Calculated properties

At the r2SCAN+rVV10 level, a shorted PbTiO3-based FeCAP (P4mm phase, (001) orientation) with Al(001) electrodes (17 cation planes thick, ending in TiO2, fcc Al strained to fit the film, abrupt single-domain model, planes counted from the interface that the polarization points away from) (remark: not checked against measurements) shows a cation–anion polar displacement along the film normal in cation plane 1 of 0.43 Å, a cation–anion polar displacement along the film normal in cation plane 2 of 0.48 Å, a cation–anion polar displacement along the film normal in cation plane 3 of 0.35 Å, a cation–anion polar displacement along the film normal in cation plane 4 of 0.47 Å, a cation–anion polar displacement along the film normal in cation plane 5 of 0.33 Å and a cation–anion polar displacement along the film normal in cation plane 6 of 0.45 Å. According to PBE0-D3(BJ)//ωB97X-D3(BJ), the gas-phase dissociative ionization e⁻ + AlCl(PH3) → AlCl⁺ + PH3 + 2 e⁻ (remark: not checked against measurements) has a thermodynamic threshold energy at 0 K of 9.30 eV. At the RPBE//rev-vdW-DF2 level, Ta(HBr)(NH)Br* dissociation into Ta(NH)Br* + HBr* on the nitrogen-terminated (10-11) surface of ε-TaN (remark: this method puts whole depositions too far uphill) shows a reaction energy with each species adsorbed separately of -0.49 eV. According to r2SCAN ΔSCF on r2SCAN+rVV10 geometries, a Si atom (in C3H9Si; bonded to 3 C, and to O of the surface) of the adsorbed product of the step O-H* + SiMe3(NMe2) → O-SiMe3* + HNMe2 on hydroxylated rutile SnO2(110), with 4.7 terminal OH and 4.7 bridging OH per nm² (coverage 0.78 per nm²) (remark: its lab check passed, but had no case like this; the product may have lower forms) has a Si 2p3/2 core-electron binding energy (CEBE) from the adsorbate-free substrate's vacuum level on a scale anchored to one measured line of 105.49 eV. At the dielectric-dependent range-separated hybrid r2SCAN level, Zr_Mo in free-standing monolayer 2H-MoTe2 (remark: such values missed their lab check) shows a (1+/0) level relative to the valence band maximum of 0.21 eV, a (1+/0) level's depth below the conduction band minimum of 1.70 eV, an absolute (+1/0) transition level (vacuum level = 0) of -5.19 eV, a (0/1-) level relative to the valence band maximum of 0.79 eV, a (0/1-) level's depth below the conduction band minimum of 1.11 eV and an absolute (0/-1) transition level (vacuum level = 0) of -4.60 eV. At the HSE06 on r2SCAN geometries level, an In atom (neighbours O at 2.04, 2.13, 2.14 and 2.15 Å; nearest metal Ga at 2.90 Å; 1.95 Å from the defect) at an O vacancy (charge +1; the missing O was bonded to 1 In, 1 Ga and 1 Zn; nearest metals Ga at 1.7 Å, In at 2.0 Å, Zn at 2.3 Å, In at 3.2 Å and Zn at 3.4 Å) in In-Ga-Zn oxide (amorphous, 4:2:3 metal atomic ratio) (remark: a learned potential made the glass; this form is never the stable one in HSE06) shows an atomic s spin population ρ_s in the PAW sphere of 0.028 electrons, a spin-up minus spin-down p occupancy of the atom's PAW sphere of 0.038 electrons and an on-site d spin population (PAW sphere) of 0.013 electrons. According to r2SCAN, vacant O site near the boundary between non-crystalline HfO2 and non-crystalline InGaZnO4 (5.6 Å into the amorphous HfO2 from interface 2, total charge +1, reaction: H in the O vacancy → the vacancy + H on a nearby anion) (remark: one path at one site in one model; may include a change elsewhere in the stack; only H's modes are counted; not checked against measurements) has a zero-point energy correction to the forward activation energy, with hydrogen of -0.069 eV, a ZPE correction to the forward barrier (D) of -0.049 eV, a zero-point shift of the backward barrier, protium of -0.150 eV, a ΔZPE of the reverse barrier with deuterium of -0.106 eV, a ΔZPE of reaction for H of 0.081 eV and a ZPE correction to the reaction energy (D) of 0.057 eV. According to ωB97M-V/SMD//B3LYP-D4, the second intermediate in the aqueous cleavage of the In-As bond of In(OH)2(H2O)-AsH2 (a cluster model of InAs) by water (helped by NH3) (3 further explicit waters, etchant at 1 mol/L, a path on which the metal first binds the new group; at this point: with the bond whole and a new group other than water on the metal) has an In-As Wiberg bond order (bond to the leaving group) of 0.42, an IAO charge on the central In atom of 1.44 e, an IAO charge on the leaving As of 0.27 e and a bond order (Wiberg) of the new In–N linkage of 0.33. According to r2SCAN, Y-doped wurtzite AlN with Y on 8.33% of cation sites ((0001) film at +1% biaxial strain, one quasi-random Al44Y4N48 cell) (remark: the same calculation in r2SCAN+rVV10 missed its lab check) has an ε_∞,⊥ of 4.46 and a high-frequency relative permittivity ε_∞ along c of 4.62. At the LDA level, perovskite BaTiO3 with 2 Zr for Ti in 8 formula units (one quasi-random cell, stress-free, space group Cm, pseudocubic axes a ≤ b ≤ c, single domain at 0 K and fixed strain) (remark: the same calculation in r2SCAN+rVV10 missed its lab check; the cell is polar, so this may be a frozen ferroelectric's response) shows a lowest principal static k-value of 28.5, a middle principal value of the diagonalised static permittivity tensor of 58.1 and a largest eigenvalue of the static dielectric tensor of 64.6. At the harmonic transition-state theory on rev-vdW-DF2 level, the Al(CH3)2* + RuF5* → Al(CH3)2F* + RuF4* step on the (100) surface of RuAl with Al termination (remark: this method missed its lab check on barriers) shows a log10(k_rev/s⁻¹) at 300 °C, per site at unit coverages of -12.0. At the RPBE//r2SCAN+rVV10 level, the reaction C7H5O* + H2O → benzaldehyde + OH* at a full inhibitor layer of benzaldehyde (bound by benzaldehyde → C7H5O* + ½ H2; 2.0 per nm²) on clean W(110) (1.48 nm² cell) (remark: r2SCAN+rVV10 missed its lab check on layers' densities and losses) shows an apparent activation energy relative to the separated reactants of 0.74 eV, an adsorbed-product state energy with respect to the isolated reactants of -0.52 eV, a ΔE, separated reactants → separated products of 1.33 eV, a reaction energy from the separated reactants to the separated products, with the surface annealed of 1.04 eV and an energy required to desorb the gaseous product of 1.85 eV. At the rev-vdW-DF2 level, the CH3C(CH)O/Ru(10-15) adsorption system shows a shortest C-Ru distance (adsorbate C, surface Ru) of 2.08 Å, a shortest O-Ru distance (adsorbate O, surface Ru) of 2.07 Å, a C-H bond length of the adsorbed species of 1.10 Å, a r_max(C–C), adsorbate-internal bonds of 1.50 Å and a C-O bond length of the adsorbed species of 1.35 Å. At the r2SCAN+rVV10 level, a shorted PbZr0.5Ti0.5O3 FeCAP (P4mm phase, (001) orientation) with IrO2-terminated SrIrO3(001) on both sides (17 cation planes thick, ending in PbO, ordered alloy, cubic perovskite SrIrO3 strained to fit the film, abrupt single-domain model, at the interface that the polarization points toward) (remark: not checked against measurements) shows an area-normalised count of contacts from film oxygen to electrode iridium of 6.3 per nm², a minimum distance between O in the film and Ir in the electrode of 2.04 Å, an average O(film)–Ir(electrode) contact distance of 2.08 Å, an area-normalised count of contacts from film lead to electrode oxygen of 25.2 per nm², a minimum distance between Pb in the film and O in the electrode of 2.49 Å and an average Pb(film)–O(electrode) contact distance of 2.49 Å. According to HSE06 on r2SCAN+rVV10 geometries, B3 (zinc blende) Al0.83Sc0.17N with compensating vacancy fractions of 2.08% on the cation site and 2.08% on the N site (stress-free, one quasi-random Al39Sc8N47 cell) (remark: not checked against measurements) has a VBO vs. wurtzite phase, anion-site alignment of 0.12 eV and a CBM offset from the wurtzite phase with alignment at the anions of -0.43 eV. At the r2SCAN + T-matrix and Boltzmann transport level, the Zn_i defect in β-trisilicon tetranitride (P6_3/m) (charge +2, no free-carrier scattering, 1e20 defects/cm³, averaged over directions) (remark: this method missed its lab check on dopants that give free carriers; the defect's scattering is probably a little low; this method makes the pure crystal's conductivity far too high; a defect's relative effect may be much too large; rough, as an atom is too loosely held to be harmonic) shows a relative decrease in lattice thermal conductivity κ_L at 300 K of 36 %. At the HISS level, interstitial-type H defect near the boundary of non-crystalline Al2O3 on non-crystalline InGa3Zn2O8 (0.6 Å into the amorphous InGa3Zn2O8 from interface 1, bonded to 1 O at charge +1, bonded to 1 Zn at charge -1) (remark: one site in one model; one charge is only metastable; the same calculation in HSE06 missed its lab check) shows a thermodynamic charge-state transition energy (+1/0) measured from the valence band top of amorphous InGa3Zn2O8 of 6.17 eV. At the ωB97M-V//ωB97X-D3(BJ) level, the electron-induced loss of a singly charged hydrogen cation from gas-phase SnH3(NiPr2) leaving neutral SnH2(NiPr2) and 2 free electrons (remark: not checked against measurements) shows a thermodynamic threshold energy at 0 K of 16.46 eV. According to PBEsol, β-gallium sesquioxide (octahedral Ga site) has a minimum principal value of the onsite force-constant tensor Φ_ii of the gallium atom of 12.6 eV/Å², an intermediate principal on-site spring constant k_mid of gallium of 16.7 eV/Å² and an on-site force constant of Ga along the stiffest direction of 18.4 eV/Å². At the HSE06 (partly with r2SCAN force constants) + T-matrix and Boltzmann transport level, Y on Al's site in wurtzite AlN (P63mc) (neutral, 1e20 defects/cm³) (remark: the same calculation in r2SCAN missed its lab check) shows a 300 K lattice thermal conductivity k_⊥c of 133 W m⁻¹ K⁻¹ and a lattice thermal conductivity along the c axis at 300 K of 132 W m⁻¹ K⁻¹. According to r2SCAN, the Σ59 (7-13)[11-2] symmetric tilt grain boundary in CsCl-type NiAl has a shortest aluminum-aluminum distance of 2.67 Å, a minimum Al-Ni internuclear distance of 2.26 Å and a shortest nickel-nickel distance of 2.34 Å. At the r2SCAN-D4//ωB97X-D3(BJ) level, the gas-phase dissociative ionization e⁻ + PtMe → Pt + CH3⁺ + 2 e⁻ (remark: not checked against measurements; a ground state's spin is unsure) shows a thermodynamic threshold energy at 0 K of 13.12 eV. According to HSE06-D3(BJ)//r2SCAN+rVV10 with a ωB97M-V cluster correction, the reaction SiHCl3(g) → SiHCl2* + Cl* (dissociative adsorption; SiHCl2 goes to the Sn atom and Cl to the Si atom) at the two atoms of one dimer (bare Si and bare Sn) on otherwise H-covered Si(001)-2×1 (2.36 nm² cell) (remark: r2SCAN+rVV10 missed its lab check on barriers) has a forward reaction barrier from the adsorbed state of 0.57 eV, a TS energy vs. separated reactants of 0.03 eV, a reverse activation energy of 2.06 eV and an overall reaction barrier, maximum energy rise from any state to a subsequent state of 0.57 eV. At the r2SCAN+rVV10 level, a Ge dangling bond (backed by two Si and one Ge) near the interface of SiO2 on relaxed Si0.5Ge0.5(001) (1.4 Å into the Si0.5Ge0.5 from interface 1, total charge 0, reaction: Ge• + H2 → Ge-H + H) (remark: one path at one site in one model; the released atom ends up bonded, not free; the same calculation in HSE06 missed its lab check) shows an IS energy referenced to the separated reactants, neutral dangling bond and gas-phase H2 of 0.09 eV, a transition-state energy relative to the isolated neutral dangling bond and gas-phase H2 of 1.40 eV, an energy of the final state with respect to the neutral dangling bond plus free H2 of 0.49 eV and a reaction energy from isolated reactants to isolated products of 1.54 eV. According to one-shot HSE06 on r2SCAN+rVV10 orbitals and geometries, a free-standing (001) film of 6 cation layers cut from polar orthorhombic (Pca21) HfO2 (polar axis c, at +3% biaxial strain, bare, faces named by its polarization as cut) (remark: not checked against measurements) has an energy of the equally strained parent crystal relative to the unstrained bulk monoclinic (P21/c) phase of 149.2 meV per cation. At the DD-r2SCAN level, interstitial Fe next to interstitial H in diamond cubic Si (Fd-3m) (net spin 2 μB at charge +1 and 3 μB at charge 0, in a metastable form at charge +1) (remark: such barriers missed their lab check, and real ones can be far lower) shows a Marcus activation energy for electron capture by the defect in charge state +1 of 2.30 eV, a classical hole-capture energy barrier from the crossing of the configuration-coordinate curves, initial charge 0 of 0.06 eV and a Marcus barrier for hole capture in charge state 0 of 0.04 eV. According to PW6B95-D3(BJ)//ωB97X-D3(BJ), the gas-phase oxidative addition of H2 to RuCl4 to form RuH2Cl4 (remark: the same calculation in ωB97M-V missed its lab check on activation energies; a ground state's spin is unsure; spin-contaminated; part of the path wasn't followed, so the barrier may be higher; a far lower saddle may exist) has a H(TS) − ΣH(isolated reactants) at 298 K for the singlet path of 106.3 kJ mol⁻¹. According to HSE06, B2 PdBe (Pm-3m) (r2SCAN structure) (remark: the lattice has imaginary phonons at 295 K in one or more functionals) has a Fermi velocity averaged over the Fermi surface of 10.0 ×10⁵ m/s. According to DD-RSH-CAM, the Ti_Hf defect in ordered Hf0.5Zr0.5O2 (P2_1) (an ordered alloy) has a nearest-neighbor Ti-O distance (charge state -2) of 2.16 Å and a distance of the Ti atom from the lattice site, charge -2 of 0.05 Å. According to r2SCAN with semicore states, an O atom (bonded to 3 Ga at 1.87 to 1.98 Å) (the higher in coupling of 2 such) in amorphous ternary oxide containing indium and gallium in a mole ratio of 1 to 5 (defect-free, quenched sample 1) (remark: such values missed their lab check; a learned potential made the glass) has a ¹⁷O quadrupolar coupling constant C_Q of 7.12 MHz. According to ωB97M-V//ωB97X-D3(BJ), gaseous Ni(HCOO)Cp has a GS spin multiplicity of 3. According to HSE06 ΔSCF on r2SCAN+rVV10 geometries, a C atom (in C2H2F3O2; bonded to 3 F and C) of reacted CF3COOH (turned into C2H2F3O2 (with H from the slab, on Si)) on H/Si0.5Ge0.5(100)-(2×1) with two H per dimer, one on each atom (coverage 0.82 per nm²) (remark: one random arrangement of the alloy; other products may be lower) has a C 1s core-electron binding energy (CEBE) from the adsorbate-free substrate's vacuum level on a scale anchored to one measured line of 297.26 eV.